{"formula": "amorphous In2O3", "case": "In atom (bonded to 6 O at 2.10 to 2.35 Å), defect-free, quenched sample 7", "xc": "r2SCAN with semicore states", "remark": "such values missed their lab check, which had only other elements; a learned potential made the glass", "quadrupole coupling constant C_Q of ¹¹⁵In [MHz]": -247}
{"formula": "amorphous In-Zn oxide (In:Zn = 2:1)", "case": "In atom (bonded to 6 O at 2.17 to 2.29 Å), defect-free, quenched sample 3", "xc": "r2SCAN with semicore states", "remark": "such values missed their lab check, which had only other elements; a learned potential made the glass", "quadrupole coupling constant C_Q of ¹¹⁵In [MHz]": 157}
{"formula": "amorphous oxide with a metal composition of In:Ga:Zn = 10:1:1", "case": "In atom (bonded to 6 O at 2.09 to 2.28 Å), defect-free quenched configuration #7", "xc": "r2SCAN with semicore states", "remark": "such values missed their lab check, which had only other elements; a learned potential made the glass", "quadrupole coupling constant C_Q of ¹¹⁵In [MHz]": -211}
{"formula": "a-InGaZnO4 (cooling rate 270 K/ps)", "case": "In atom (bonded to 5 O; 3.22 Å from the defect) at an O vacancy with one H 3.6 Å away (charge -1; as H on metal; the missing O was bonded to 2 In and 1 Ga; the metals nearest to the vacant site are Zn at 1.5 Å, In at 1.9 Å, Zn at 2.1 Å, Zn at 2.6 Å and Ga at 3.0 Å)", "xc": "HSE06 on r2SCAN geometries", "remark": "such values missed their lab check, which had only other elements; a learned potential made the glass; metals trap two of the electrons, and in HSE06 such forms are almost never as stable as charge +1; includes a lasting rearrangement of the glass", "quadrupole coupling constant C_Q of ¹¹⁵In [MHz]": 183}
{"formula": "amorphous In-Ga mixed oxide with a molar In-to-Ga ratio of 2:1", "case": "In atom (bonded to 6 O; 3.61 Å from the defect) at interstitial H (charge -1; as H on metal; nearest metals Ga at 1.6 Å, In at 2.1 Å, Ga at 3.0 Å, Ga at 3.1 Å and Ga at 3.4 Å)", "xc": "r²SCAN", "remark": "such values missed their lab check, which had only other elements; a learned potential made the glass; usually not the lowest form at this charge", "quadrupole coupling constant C_Q of ¹¹⁵In [MHz]": -180, "asymmetry ηQ of the quadrupole coupling tensor": 0.57}
{"formula": "amorphous oxide with a metal composition of In:Ga:Zn = 3:2:1", "case": "In atom (bonded to 4 O; to 5 O without the defect; 2.20 Å from the defect) at an O vacancy (charge +2; the missing O was bonded to 1 In, 1 Ga and 2 Zn; nearest metals In at 2.2 Å, Zn at 2.3 Å, Ga at 2.5 Å, Zn at 2.6 Å and In at 3.6 Å)", "xc": "HSE06 on r2SCAN geometries", "remark": "such values missed their lab check, which had only other elements; a learned potential made the glass; includes a lasting rearrangement of the glass; the sign means little, as η is near 1", "quadrupole coupling constant C_Q of ¹¹⁵In [MHz]": 197}
{"formula": "amorphous oxide with a metal composition of In:Ga:Zn = 5:1:6", "case": "In atom (bonded to 6 O at 2.08 to 2.38 Å), defect-free quenched configuration #5", "xc": "r2SCAN with semicore states", "remark": "such values missed their lab check, which had only other elements; a learned potential made the glass", "quadrupole coupling constant C_Q of ¹¹⁵In [MHz]": 178}
{"formula": "amorphous In-Zn mixed oxide with a molar In-to-Zn ratio of 5:1", "case": "In atom (bonded to 5 O; to 6 O without the defect; 2.80 Å from the defect) at an O vacancy (charge 0; the missing O was bonded to 3 In; nearest metals In at 1.5 Å, In at 1.9 Å, In at 2.7 Å, In at 2.8 Å and Zn at 2.9 Å)", "xc": "LAK on r2SCAN geometries", "remark": "such values missed their lab check, which had only other elements; a learned potential made the glass", "quadrupole coupling constant C_Q of ¹¹⁵In [MHz]": -219}
{"formula": "amorphous oxide with a metal composition of In:Ga:Zn = 2:1:1", "case": "In atom (bonded to 5 O; 3.36 Å from the defect) at interstitial H (charge -1; as a hydroxyl; nearest metals Zn at 2.4 Å, Zn at 2.4 Å, Ga at 2.8 Å, In at 2.9 Å and Ga at 3.0 Å)", "xc": "r²SCAN", "remark": "such values missed their lab check, which had only other elements; a learned potential made the glass; it may ionize in a larger cell; metals trap two of the electrons, and in HSE06 such forms are almost never as stable as charge +1", "quadrupole coupling constant C_Q of ¹¹⁵In [MHz]": 150, "asymmetry ηQ of the quadrupole coupling tensor": 0.35}
{"formula": "amorphous oxide with a metal composition of In:Ga:Zn = 2:3:1", "case": "In atom (bonded to 5 O; to 4 O without the defect; 2.84 Å from the defect) at interstitial H (charge +1; as a hydroxyl; nearest metals Ga at 2.5 Å, In at 2.6 Å, In at 2.8 Å, In at 2.8 Å and In at 3.1 Å)", "xc": "r²SCAN", "remark": "such values missed their lab check, which had only other elements; a learned potential made the glass; the sign means little, as η is near 1", "quadrupole coupling constant C_Q of ¹¹⁵In [MHz]": -249, "asymmetry ηQ of the quadrupole coupling tensor": 0.98}
{"formula": "amorphous oxide with a metal composition of In:Ga:Zn = 4:2:3", "case": "In atom (bonded to 5 O; 3.97 Å from the defect) at an O vacancy holding two H (charge 0; as two H on metals; the missing O was bonded to 1 In, 1 Ga and 2 Zn; nearest metals Ga at 1.6 Å, Zn at 1.9 Å, In at 2.5 Å, Zn at 2.7 Å and Zn at 3.4 Å)", "xc": "r²SCAN", "remark": "such values missed their lab check, which had only other elements; a learned potential made the glass", "quadrupole coupling constant C_Q of ¹¹⁵In [MHz]": -201, "asymmetry ηQ of the quadrupole coupling tensor": 0.79}
{"formula": "amorphous In-Ga mixed oxide with a molar In-to-Ga ratio of 1:1", "case": "In atom (bonded to 5 O; 3.27 Å from the defect) at interstitial H (charge -1; as H on metal; nearest metals Ga at 1.5 Å, In at 2.3 Å, Ga at 3.2 Å, In at 3.3 Å and Ga at 3.3 Å)", "xc": "HSE06 on r2SCAN geometries", "remark": "such values missed their lab check, which had only other elements; a learned potential made the glass; usually not the lowest form at this charge", "quadrupole coupling constant C_Q of ¹¹⁵In [MHz]": 194}
{"formula": "amorphous oxide with a metal composition of In:Ga:Zn = 1:2:1", "case": "In atom (bonded to 6 O; 2.21 Å from the defect) at an O vacancy (charge +2; the missing O was bonded to 1 In, 2 Ga and 1 Zn; nearest metals In at 2.2 Å, Ga at 2.3 Å, Ga at 2.3 Å, Zn at 2.4 Å and Ga at 3.2 Å)", "xc": "r²SCAN", "remark": "such values missed their lab check, which had only other elements; a learned potential made the glass; includes a lasting rearrangement of the glass", "quadrupole coupling constant C_Q of ¹¹⁵In [MHz]": 162, "asymmetry ηQ of the quadrupole coupling tensor": 0.80}
{"formula": "amorphous oxide with a metal composition of In:Ga:Zn = 1:1:4", "case": "In atom (bonded to 4 O at 2.01 to 2.17 Å), defect-free quenched configuration #6", "xc": "r2SCAN with semicore states", "remark": "such values missed their lab check, which had only other elements; a learned potential made the glass", "quadrupole coupling constant C_Q of ¹¹⁵In [MHz]": 317}
{"formula": "amorphous In-Ga-Zn oxide (In:Ga:Zn = 3:1:1)", "case": "In atom (bonded to 5 O; 2.62 Å from the defect) at interstitial H (charge +1; as a hydroxyl; nearest metals In at 2.4 Å, Zn at 2.5 Å, Zn at 2.6 Å, In at 2.6 Å and In at 2.6 Å)", "xc": "r²SCAN", "remark": "such values missed their lab check, which had only other elements; a learned potential made the glass", "quadrupole coupling constant C_Q of ¹¹⁵In [MHz]": -275, "asymmetry ηQ of the quadrupole coupling tensor": 0.20}
{"formula": "amorphous oxide with a metal composition of In:Ga:Zn = 3:1:2", "case": "In atom (bonded to 6 O; 3.84 Å from the defect) at an O vacancy with one H 2.8 Å away (charge -1; as H on metal; the missing O was bonded to 2 In, 1 Ga and 1 Zn; the metals nearest to the vacant site are In at 1.5 Å, In at 2.1 Å, Zn at 2.2 Å, Ga at 2.2 Å and Ga at 3.4 Å)", "xc": "LAK on r2SCAN geometries", "remark": "such values missed their lab check, which had only other elements; a learned potential made the glass; metals trap two of the electrons, and in HSE06 such forms are almost never as stable as charge +1", "quadrupole coupling constant C_Q of ¹¹⁵In [MHz]": 198}
{"formula": "amorphous oxide with a metal composition of In:Ga:Zn = 1:1:2", "case": "In atom (with a share of the trapped electrons; neighbours O at 2.10, 2.19, 2.20 and 2.30 Å; nearest metal Zn at 2.87 Å; 1.86 Å from the defect) at an O vacancy (charge 0; the missing O was bonded to 1 In, 1 Ga and 2 Zn; nearest metals Zn at 1.8 Å, In at 1.9 Å, Zn at 1.9 Å, Ga at 2.5 Å and Zn at 3.4 Å)", "xc": "LAK on r2SCAN geometries", "remark": "such values missed their lab check, which had only other elements; a learned potential made the glass", "quadrupole coupling constant C_Q of ¹¹⁵In [MHz]": -191, "asymmetry ηQ of the quadrupole coupling tensor": 0.12}
{"formula": "amorphous oxide with a metal composition of In:Ga:Zn = 1:3:2", "case": "In atom (with a share of the trapped electrons; neighbours O at 2.09, 2.10, 2.22 and 2.26 Å; nearest metal Ga at 2.68 Å; 2.65 Å from the defect) at interstitial H (charge -1; as a hydroxyl; nearest metals Ga at 2.4 Å, Zn at 2.4 Å, In at 2.7 Å, Ga at 3.0 Å and Ga at 3.0 Å)", "xc": "HSE06 on r2SCAN geometries", "remark": "such values missed their lab check, which had only other elements; a learned potential made the glass; metals trap two of the electrons, and in HSE06 such forms are almost never as stable as charge +1", "quadrupole coupling constant C_Q of ¹¹⁵In [MHz]": 373, "asymmetry ηQ of the quadrupole coupling tensor": 0.52}
{"formula": "amorphous In-Ga-Zn oxide (In:Ga:Zn = 2:1:3)", "case": "In atom (bonded to 5 O at 2.10 to 2.18 Å), defect-free, quenched sample 3", "xc": "r2SCAN with semicore states", "remark": "such values missed their lab check, which had only other elements; a learned potential made the glass", "quadrupole coupling constant C_Q of ¹¹⁵In [MHz]": 233}
{"formula": "amorphous In-Ga-Zn oxide (In:Ga:Zn = 5:1:3)", "case": "In atom (bonded to 5 O and 1 H; to 5 O without the defect; 1.94 Å from the defect) at an O vacancy holding two H (charge 0; as two H on metals; the missing O was bonded to 2 In and 2 Zn; nearest metals In at 2.1 Å, Zn at 2.3 Å, In at 2.4 Å, Zn at 2.6 Å and Zn at 3.7 Å)", "xc": "LAK on r2SCAN geometries", "remark": "such values missed their lab check, which had only other elements; a learned potential made the glass", "quadrupole coupling constant C_Q of ¹¹⁵In [MHz]": 190}
{"formula": "amorphous In-Zn mixed oxide with a molar In-to-Zn ratio of 1:2", "case": "In atom (bonded to 6 O; 3.40 Å from the defect) at an O vacancy holding one H (charge -1; as H on metal; the missing O was bonded to 4 Zn; nearest metals Zn at 1.6 Å, Zn at 1.6 Å, Zn at 1.8 Å, Zn at 2.1 Å and Zn at 3.3 Å)", "xc": "HSE06 on r2SCAN geometries", "remark": "such values missed their lab check, which had only other elements; a learned potential made the glass; it may ionize in a larger cell; metals trap two of the electrons, and in HSE06 such forms are almost never as stable as charge +1", "quadrupole coupling constant C_Q of ¹¹⁵In [MHz]": -66}
{"formula": "amorphous In-Zn mixed oxide with a molar In-to-Zn ratio of 1:5", "case": "In atom (bonded to 5 O at 2.09 to 2.27 Å), defect-free quenched configuration #3", "xc": "LAK on r2SCAN geometries", "remark": "such values missed their lab check, which had only other elements; a learned potential made the glass", "quadrupole coupling constant C_Q of ¹¹⁵In [MHz]": -165}
{"formula": "amorphous oxide with a metal composition of In:Ga:Zn = 4:1:1", "case": "In atom (bonded to 6 O at 2.08 to 2.30 Å), defect-free quenched configuration #7", "xc": "LAK on r2SCAN geometries", "remark": "such values missed their lab check, which had only other elements; a learned potential made the glass", "quadrupole coupling constant C_Q of ¹¹⁵In [MHz]": 134}
{"formula": "amorphous In-Ga-Zn oxide (In:Ga:Zn = 2:1:2)", "case": "In atom (bonded to 5 O; 3.66 Å from the defect) at an O vacancy (charge +2; the missing O was bonded to 2 In and 1 Zn; nearest metals In at 2.3 Å, Zn at 2.6 Å, Zn at 2.8 Å, In at 2.9 Å and Zn at 3.2 Å)", "xc": "LAK on r2SCAN geometries", "remark": "such values missed their lab check, which had only other elements; a learned potential made the glass", "quadrupole coupling constant C_Q of ¹¹⁵In [MHz]": 274}